DFT results

## Bi₂Sb₂F₁₅ (P1, triclinic)
HSE results
volume: 17 Å3/atom